DFT results

Task: estimate the transition-state theory on ωB97M(2)//PBE0-D3(BJ) result for the gas-phase reaction S(NEtMe)2 → SH(NEtMe) + MeN=CHMe (remark: not checked against measurements).
Answer: lg(k∞/s⁻¹) at T = 200 °C -28.9, lg(k∞/s⁻¹) at T = 300 °C -21.4 and lg(k∞/s⁻¹) at T = 400 °C -16.2

Task: estimate the ωB97M-V//ωB97X-D3(BJ) result for the gas-phase dissociation AsH2 → AsH + H (remark: not checked against measurements).
Answer: D_0 2.93 eV